Simulation summary

DFT-r2SCAN run on indium aluminum antimonide (InAl9Sb10) [P1], V_Sb^{×} (site 3 of 10), 40-atom supercell finished: mean outward shift of the defect site's first shell of neighbours = -0.218 Å, largest shift of a host atom = 0.719 Å
HISS run on Hf6Sb2As, (10-10)-oriented slab, film thickness ~13 Å, plane indexed on the ordered lattice finished: work function = 4.03 eV
DFT-HSE06 run on LaRhAsO (100) surface [P4/nmm], d_slab = 8.2 Å (remark: doubtful) finished: theoretical smallest direct gap = 0.701 eV
SCAN run on aluminum germanide (Al6Ge5) [R-3c], Pd_Ge (4-fold site), 1 in every 20 substituted (remark: doubtful: it includes the strain energy of another functional's geometry) finished: substitution energy = -0.06 eV
DFT-HSE06 run on Ga3Al5PAs7 [Pm], Cd_Al (site 2 of 5), 10% Cd doping finished: theoretical widest gap near the Fermi level = 1.941 eV, theoretical gap between filled and empty levels = 0.000 eV
DFT-PBEsol run on tungsten molybdenum carbide (WMoC) [Pca2_1] finished: formation energy = -0.16 eV per atom
DFT-HSE06 run on intermetallic LuCuIn [P31m], Zr_Lu, 1 in every 9 substituted finished: substitution energy = 0.59 eV
DFT-HSE06 run on nickel indium tin antimonide (Ni6In2SnSb) [P-6m2], V_Ni^{×} (next to 3 In, 5 Ni and 3 Sn), 30-atom supercell finished: density of states within about 0.4 eV of the Fermi level = 0.398 states/eV per atom
DFT (LDA) run on intermetallic Ba2AgCu [P2_1/m] finished: density of states within about 0.2 eV of the Fermi level = 0.699 states/eV per atom
Stillinger-Weber (force field) run on Zn3Se2Te [Cc], (010) surface, 6.1 Å film finished: surface energy = 0.83 J/m²
DFT-PBEsol run on Zr4TaN4 [I4/m], (001) surface, 6.9 Å film finished: surface energy = 1.79 J/m²
PET-OMat-S (machine-learned potential) run on intermetallic Mg2YAu2 [I4/mmm] finished: elastic constant C11 = 72.65 GPa, elastic constant C12 = 74.36 GPa, elastic constant C13 = 63.31 GPa, elastic constant C33 = 123.3 GPa, elastic constant C44 = 20.39 GPa
DFT (LDA) run on cesium sodium tantalum sulfide (CsNa2TaS4) [I-42m] (remark: doubtful) finished: hole mass (harmonic mean over directions) = 2.175 m_e
PET-OMat-S (machine-learned potential) run on intermetallic Co3NiMn4 [Im-3m] finished: shear modulus (Hill average) = 85.87 GPa, Young's modulus (Hill average) = 219.2 GPa, highest zone-centre vibration of the computed cell = 291.9 cm⁻¹, energy of mixing from NiMn and CoMn in the Pm-3m structure = 0.231 meV/atom, Poisson's ratio (Hill average) = 0.276, longitudinal speed of sound in a polycrystal = 5.903 km/s
optB88-vdW run on intermetallic Pd3Al [I4/mcm] finished: density of states within about 0.4 eV of the Fermi level = 0.566 states/eV per atom
SOGGA run on MgCd4S3Se2 [P1], neutral Se-on-S antisite (next to 1 Cd and 3 Mg), 30-atom cell finished: theoretical widest gap near the Fermi level = 0.763 eV, theoretical gap between filled and empty levels = 0.763 eV
DFT-HSE06 run on gold copper germanide (Au8CuGe2) [C2/m], (010) surface, d_slab = 16.0 Å (remark: doubtful: it includes the strain energy of another functional's geometry) finished: surface energy = 0.78 J/m²
DFT-PBEsol run on In3Te2 [R-3m], (11-20) surface, 4.3 Å film finished: mean distance to the nearest neighbour = 2.892 Å, distance between the film's outermost nuclei = 2.680 Å, shortest distance between two atoms = 2.842 Å
RS-DDH run on Ga6PAs5 [Pmm2] finished: theoretical widest gap near the Fermi level = 1.335 eV, theoretical gap between filled and empty levels = 1.335 eV
BEEF-vdW run on TiPt12Sn3 [P4/mmm], Zn substituting for Sn (site 1 of 2), 1 in 6 finished: density of states within about 0.4 eV of the Fermi level = 0.446 states/eV per atom
PET-OMat-S (machine-learned potential) run on Ga8P6AsSb [Amm2], V_P^{×} (site 3 of 3), supercell size: 32 atoms, reference: pure elements finished: formation energy = 3.01 eV
DFT-r2SCAN run on ZnCd4SeSTe3 [Cm] finished: electron effective mass = 0.10 electron masses
DFT-r2SCAN run on rubidium beryllium chloride (RbBeCl3) [Cmc2_1], F_i^{×}, supercell size: 30 atoms, reference: pure elements finished: formation energy = -1.32 eV
r2SCAN+D3(BJ)-ATM run on TaVGe [Pnma] finished: density of states within about 0.4 eV of the Fermi level = 0.416 states/eV per atom